With rVV10, we obtain for a nanosheet of NiMnCl2Br2 (C2/m) (1L) an electron affinity (EA) of 5.7 eV.
Calculations on a nanosheet of BiSb3S3Te3 (Cm) (2 layers thick) with r²SCAN+D3(BJ) yield a mean nearest-neighbor separation of 2.796 Å, a thickness between the outermost atoms of 16.99 Å and an average interlayer spacing of 9.972 Å.
Calculations on cubic SrF2 with r2SCAN yield an orientationally averaged effective hole mass (harmonic average) of 2.285 mₑ.
Calculations on a neutral Ge vacancy (site 2 of 15) in Ge15Si (Pm) (32-atom cell, Ge-rich) with PBEsol (remark: doubtful: it includes the strain energy of another functional's geometry) yield an E_form of 2.4 eV.
With r²SCAN+D3(BJ), we obtain for InGa2PAs2 (I-4m2) (remark: doubtful: it includes the strain energy of another functional's geometry) a formation energy per atom of -0.4 eV per atom.
As measured, SiO2 (amorphous) has an electron affinity of 0.9 eV (300 K, approximate). Calculations on the (001) surface of stishovite (SiO2) (P42/mnm) (8.0 Å film) with PBE+D3(BJ) yield an electron affinity (EA) of 4.2 eV.
With PBE+D3(BJ), we obtain for As at the Te position (As_Te) (site 1 of 2) in Pt3Se4Te2 (P3m1) (1 of 8 replaced) a density of states within about 0.4 eV of the Fermi energy of 0.294 states/eV per atom.
Calculations on a neutral vacancy on the O sublattice (V_O) (site 2 of 2) in ZrHfSi2O8 (I-4m2) (36-atom simulation cell, with respect to the elemental phases) with PBEsol yield an E_form of 5.7 eV.
With PBEsol, we obtain for vanadium at the Nb position in NbTaC (P3m1) (25% V-doped) a density of states within about 0.4 eV of the Fermi energy of 0.415 states/eV per atom.
Calculations on the (0 1 0) face of SnGe2C3 (Imm2) (5.0 Å film with H-terminated surfaces) with HSE06@PBE yield an ionization potential of 4.9 eV.
Calculations on a neutral Mo vacancy in WMoSe4 (P-6m2) (under +0.75% of biaxial strain in the (0001) plane, 24-atom cell, from the pure elements) with PET-MAD-S 1.6+D3(BJ) (machine-learned potential) yield an E_form of 5.1 eV.
Calculations on the (1 0 0) face of Co2LaB2 (I4/mmm) (3.6-Å-thick slab) with PBEsol yield a specific surface energy of 2.4 J m⁻².
With PBEsol, we obtain for Ti4AuAgY2O12 (Pm) an electron effective mass of 6.11 mₑ.
Calculations on Bi at the As position (Bi_As) (site 2 of 3) in AlGa5P3As3 (Pm) (1 of 6 replaced) with r2SCAN yield a length of lattice vector a of 6.884 Å, a b-axis length of 3.972 Å, a c-axis lattice parameter of 9.719 Å, an avg. dopant–NN distance (4 neighbors) of 2.609 Å and a change in cell volume per atom of 2.998 %.
Calculations on Cr4NbTa (P63mc) with WC yield a density of states within about 0.4 eV of the Fermi energy of 1.009 states/eV per atom.
Calculations on a (10-11) film of Ti2O (about 11 Å thick, with Ag for the outermost Ti) with PBE yield a work function of 4.3 eV.
Calculations on a neutral vacancy on the S sublattice (V_S) in Pb2MgSSe2 (P-3m1) (24-atom simulation cell, with respect to the elemental phases) with PBE yield an E_form of 2.0 eV.
Calculations on a neutral vacancy on the Sn sublattice (V_Sn) (site 2 of 2) in Sn2Si4C5Ge (P3m1) (supercell size: 36 atoms) with PBEsol yield a density of states within about 0.4 eV of the Fermi energy of 0.157 states/eV per atom.
Calculations on the (10-10) face of NiAs-type ScTe (7.0-Å-thick slab) with MACE-MPA-0 (machine-learned potential) yield a specific surface energy of 0.6 J m⁻².
With LDA, we obtain for I substituting for Se (site 1 of 3) in In4Se3S (P3m1) (1 in 12) (remark: doubtful: it includes the strain energy of another functional's geometry) a substitution energy of 0.7 eV.
Calculations on Cu2Co3 (Immm) with LDA yield a density of states within about 0.2 eV of the Fermi energy of 1.067 states/eV per atom, a spin polarization ratio near the Fermi energy of -65.39 % and a largest atomic spin magnetic moment of 1.456 Bohr magnetons.
Calculations on a neutral vacancy on the Br sublattice (V_Br) in CaCsBr3 (P63/mmc) (supercell size: 30 atoms) with r2SCAN yield a total spin magnetic moment of the cell of 1 Bohr magnetons and a largest atomic spin magnetic moment of 0.076 Bohr magnetons.
With HSE06, we obtain for KH2P (P21/m) a calculated energy band gap of 3.0 eV.
Calculations on AlGa5P5N (Cm) with PBEsol yield a mean separation ⟨d⟩ between nitrogen and its 4 closest neighbors of 2.055 Å and a mean separation ⟨d⟩ between phosphorus and its 4 closest neighbors of 2.336 Å.